Simulation summary

RbHg2GaTe4 (I222, No. 23) by LDA => volume per atom 33.6 Å³/atom